[transition-state theory on r2SCAN+rVV10] amorphous SiO2 with 4.1×10¹⁴ OH/cm², reaction O-H* + Cu(hfac)2 → O-Cu(hfac)* + Hhfac (Cu(hfac)2 = bis(hexafluoroacetylacetonato)copper) at a full inhibitor layer of (dimethylamino)trimethylsilane (bound by SiMe3(NMe2) + H* → SiC3H9* + C2H7N; 2.8 per nm²), A = 1.45 nm², P = 10 Pa (remark: not checked against measurements; crowded by its periodic images; one patch of a glass that a learned potential made; the slab has a lower form; with estimated vibrations): log10 of the net rate per site in s⁻¹, ignoring competing reactions (150 °C) = -17.8, log10 of the net rate per site in s⁻¹, ignoring competing reactions (250 °C) = -15.0, log10 of the net rate per site in s⁻¹, ignoring competing reactions (350 °C) = -13.0
[transition-state theory on r2SCAN+rVV10] bare W(110), reaction AlMe2(OiPr) → AlC4H10O* + CH3* (AlMe2(OiPr) = isopropoxodimethylaluminium) at a full inhibitor layer of butanethiol (bound by BuSH → C4H9S* + ½ H2; 6.1 per nm²), 1.48 nm² cell, gas at 10 Pa (remark: not checked against measurements; from a constrained structure, not a true saddle; the final products' energy is unknown; the inhibitors move aside, over an unknown barrier; the top may be a constrained point on the way into the layer; with estimated vibrations): log10 of the net rate per site in s⁻¹, ignoring competing reactions (150 °C) = -37.3, log10 of the net rate per site in s⁻¹, ignoring competing reactions (250 °C) = -30.7, log10 of the net rate per site in s⁻¹, ignoring competing reactions (350 °C) = -26.2
[transition-state theory on r2SCAN+rVV10] bare Cu(100), reaction Ru(EtCp)2 → Ru(EtCp)* + EtCp* (Ru(EtCp)2 = bis(ethylcyclopentadienyl)ruthenium), 1.01 nm² cell, gas at 10 Pa (remark: this method missed its lab check on sticking probabilities; crowded by its periodic images; with estimated vibrations): log10 of the net rate per site in s⁻¹, ignoring competing reactions (150 °C) = -7.8, log10 of the net rate per site in s⁻¹, ignoring competing reactions (250 °C) = -5.8, log10 of the net rate per site in s⁻¹, ignoring competing reactions (350 °C) = -5.0, log10 of the net rate per site in s⁻¹, ignoring competing reactions (450 °C) = -4.3
[transition-state theory on optB88-vdW//r2SCAN+rVV10] amorphous HfO2 with 6.7×10¹⁴ OH/cm², reaction [C7H5O2]* + HfCl4 → Cl* + [C7H5O2]HfCl3* at a full inhibitor layer of benzoic acid (bound by PhCOOH + OH* → C7H5O2* + H2O; 5.0 per nm²), less one molecule per cell,, A = 1.19 nm², P = 10 Pa (remark: not checked against measurements; an unconfirmed saddle; in the adsorbed product the ligand only bridges to the surface; one patch of a glass that a learned potential made; other bonds change too; the product can fall back, so it assumes a further step that takes 1 s; with estimated vibrations): log10 of the net rate per site in s⁻¹, ignoring competing reactions (150 °C) = -9.9, log10 of the net rate per site in s⁻¹, ignoring competing reactions (250 °C) = -10.6, log10 of the net rate per site in s⁻¹, ignoring competing reactions (350 °C) = -11.0
[transition-state theory on optB88-vdW//r2SCAN+rVV10] bare TiN(100), reaction Mo(cht)(CO)3 → Mo(cht)(CO)2* + CO* (Mo(cht)(CO)3 = tricarbonyl(cycloheptatriene)molybdenum) at a full inhibitor layer of pyridine (bound by pyridine → C5H4N* + ½ H2; 4.5 per nm²), 1.78 nm² cell, gas at 10 Pa (remark: not checked against measurements; from a constrained structure, not a true saddle; its electronic state is in doubt; the final products' energy is unknown; with estimated vibrations): log10 of the net rate per site in s⁻¹, ignoring competing reactions (150 °C) = -75.2, log10 of the net rate per site in s⁻¹, ignoring competing reactions (250 °C) = -61.5, log10 of the net rate per site in s⁻¹, ignoring competing reactions (350 °C) = -52.1
[transition-state theory on rev-vdW-DF2//r2SCAN+rVV10] clean Ru(10-10), reaction [C6H5N]H* + Ru(EtCp)2 → [C6H5N]Ru(EtCp)* + EtCpH (Ru(EtCp)2 = bis(ethylcyclopentadienyl)ruthenium) at a full inhibitor layer of aniline (bound by aniline → C6H6N* + ½ H2; 3.3 per nm²), A = 0.92 nm², P = 10 Pa (remark: not checked against measurements; a spectator ligand has slipped on or left its metal; an unconfirmed saddle; crowded by its periodic images; its electronic state is in doubt; r2SCAN+rVV10's magnetism here may be an artefact; the separated products may be too high; with estimated vibrations): log10 of the net rate per site in s⁻¹, ignoring competing reactions (150 °C) = -26.9, log10 of the net rate per site in s⁻¹, ignoring competing reactions (250 °C) = -22.0, log10 of the net rate per site in s⁻¹, ignoring competing reactions (350 °C) = -18.5